Q: What does optB88-vdW give for rhombohedral Bi2Se3 in #166 (ε_[11-20] = +2.4%, uniaxial)?
A: The strain energy per atom is 2.919 meV per atom and the σ_uniaxial (tensile > 0) is 1.337 GPa.

Task: estimate the DFT (PBEsol) result for Fe2OsP8Ru in #12 (uniaxial ε_[001] = +2%, ε⊥ = 0).
Answer: strain energy per atom 8.159 meV per atom and σ_uniaxial (tensile > 0) 9.530 GPa

Q: What does DFT (PBEsol) give for CaMgSe2 in #123 ((100) biaxial strain, ε = -0.5%)?
A: The strain energy per atom is 0.608 meV per atom and the average in-plane stress (tensile positive) is -0.603 GPa.

Task: estimate the DFT (PBEsol) result for CdHg2Se5Zn2 in #119 (+2% equibiaxial strain in (001), other strain components zero).
Answer: strain energy per atom 7.321 meV per atom and average in-plane stress (tensile positive) 2.163 GPa

Task: estimate the SevenNet-l3i5 (machine-learned potential) result for As6Hf4PbSn in #121 (+1.6% equibiaxial strain in (100), other strain components zero).
Answer: strain energy per atom 8.069 meV per atom and average in-plane stress (tensile positive) 3.828 GPa

Task: estimate the r2SCAN meta-GGA result for BeHg2Se5Zn2 in #119 (ε_[100] = -2.4%, uniaxial).
Answer: strain energy per atom 3.018 meV per atom and σ_uniaxial (tensile > 0) -1.696 GPa

Q: What does HSE06 hybrid DFT give for OSSb in #139 (ε_[110] = -2%, uniaxial)?
A: The strain energy per atom is 4.600 meV per atom and the σ_uniaxial (tensile > 0) is -4.285 GPa.

Q: What does DFT (PBEsol) give for β-BeO ((001) biaxial strain, ε = +2.4%)?
A: The strain energy per atom is 9.728 meV per atom and the average in-plane stress (tensile positive) is 9.458 GPa.

Q: What does r2SCAN meta-GGA give for Mg5SeTe4 in #119 ((001) biaxial strain, ε = -2%)?
A: The strain energy per atom is 3.304 meV per atom and the average in-plane stress (tensile positive) is -0.842 GPa.

Task: estimate the r2SCAN meta-GGA result for AgAsO4Zn in #82 ((001) biaxial strain, ε = +0.75%).
Answer: strain energy per atom 0.279 meV per atom and average in-plane stress (tensile positive) 0.413 GPa

Task: estimate the EAM (force field) result for FeMgPt2 in #123 ((001) biaxial strain, ε = +0.5%) (remark: doubtful: it relaxed to a cell whose proportions differ from the given one's by over 8%).
Answer: strain energy per atom 0.360 meV per atom and average in-plane stress (tensile positive) 0.746 GPa

Q: What does SCAN+rVV10 give for laitakarite (Bi4Se3) (uniaxial ε_[1-100] = -4.5%, ε⊥ = 0)?
A: The strain energy per atom is 16.96 meV per atom and the σ_uniaxial (tensile > 0) is -4.022 GPa.

Q: What does r2SCAN meta-GGA give for wolframite-type GaTaO4 in P2/c (+2.4% biaxial strain in the (001) plane)?
A: The strain energy per atom is 13.51 meV per atom and the average in-plane stress (tensile positive) is 8.110 GPa.

Task: estimate the r²SCAN+D3(BJ) result for FH3K2Mg in #71 ((001) biaxial strain, ε = +1%).
Answer: strain energy per atom 0.715 meV per atom and average in-plane stress (tensile positive) 0.742 GPa

Task: estimate the PET-OMat-S (machine-learned potential) result for BeHgMg2Te6Zn2 in #5 (sheared by +2.25% between the [100] and [010] axes).
Answer: strain energy per atom 1.171 meV per atom and shear stress component 0.535 GPa

Task: estimate the r²SCAN+D4 result for Cd3S3TeZn in #156 (+3% equibiaxial strain in (0001), other strain components zero).
Answer: strain energy per atom 16.60 meV per atom and average in-plane stress (tensile positive) 3.225 GPa

Task: estimate the DFT (PBEsol) result for tetragonal MoO4Sr (+1.5% equibiaxial strain in (001), other strain components zero).
Answer: strain energy per atom 3.435 meV per atom and average in-plane stress (tensile positive) 2.441 GPa

Task: estimate the r²SCAN+D3(BJ) result for Cl3IPt in #12 ((001) biaxial strain, ε = -1.2%).
Answer: strain energy per atom 1.149 meV per atom and average in-plane stress (tensile positive) -0.624 GPa

Task: estimate the r2SCAN meta-GGA result for Ge5SSeTe3 in #8 ((001) biaxial strain, ε = +1%).
Answer: strain energy per atom 0.832 meV per atom and average in-plane stress (tensile positive) 0.514 GPa

Task: estimate the LAK result for L12 Mn3Ge in Pm-3m (+2.4% uniaxial strain along [001], other dimensions held) (remark: doubtful).
Answer: strain energy per atom 1.860 meV per atom and σ_uniaxial (tensile > 0) 1.877 GPa

Task: estimate the SOGGA result for LiNbO2 in P63/mmc (+2% biaxial strain in the (10-10) plane, other dimensions held).
Answer: strain energy per atom 8.094 meV per atom and average in-plane stress (tensile positive) 7.246 GPa

Task: estimate the GAM result for CdHgSTe in #25 ((001) biaxial strain, ε = +1.6%).
Answer: strain energy per atom 1.645 meV per atom and average in-plane stress (tensile positive) 0.593 GPa

Q: What does rVV10 give for InSiS3 in P-31m (+1% biaxial strain in the (0001) plane, other dimensions held)?
A: The strain energy per atom is 1.939 meV per atom and the average in-plane stress (tensile positive) is 1.418 GPa.

Task: estimate the DFT (PBEsol) result for In6PSb5 in C222 (+6.75% shear strain between [100] and [010]).
Answer: strain energy per atom 13.24 meV per atom and shear stress component 1.937 GPa

Task: estimate the DFT (PBEsol) result for 2H-AlP (+2% equibiaxial strain in (0001), other strain components zero).
Answer: strain energy per atom 10.41 meV per atom and average in-plane stress (tensile positive) 3.925 GPa

Q: What does r2SCAN meta-GGA give for 9R-BaRuO3 in R-3m (-2.4% uniaxial strain along [11-20])?
A: The strain energy per atom is 3.907 meV per atom and the σ_uniaxial (tensile > 0) is -3.794 GPa.

Task: estimate the GFN1-xTB (tight binding) result for AsIn2P in #160 ((0001) biaxial strain, ε = +2%).
Answer: strain energy per atom 6.608 meV per atom and average in-plane stress (tensile positive) 1.915 GPa

Q: What does PET-OMat-S (machine-learned potential) give for wurtzite SZn (sheared by +2.25% between the [0001] and [1-100] axes)?
A: The strain energy per atom is 0.956 meV per atom and the shear stress component is 0.678 GPa.

Task: estimate the PET-OMat-S (machine-learned potential) result for Ni5Pt in #187 ((0001) biaxial strain, ε = +1.5%).
Answer: strain energy per atom 6.191 meV per atom and average in-plane stress (tensile positive) 5.371 GPa

Task: estimate the OFR2 result for rutile O2Sn in #136 ((100) biaxial strain, ε = -0.75%).
Answer: strain energy per atom 1.056 meV per atom and average in-plane stress (tensile positive) -1.894 GPa

Task: estimate the DFT (PBEsol) result for MgSnBr6 in R-3 (+3% biaxial strain in the (0001) plane).
Answer: strain energy per atom 4.611 meV per atom and average in-plane stress (tensile positive) 0.796 GPa

Q: What does PBEsol+D3 give for GaLi2Te4Tl in #82 (ε_[001] = -1%, uniaxial)?
A: The strain energy per atom is 0.188 meV per atom and the σ_uniaxial (tensile > 0) is -0.201 GPa.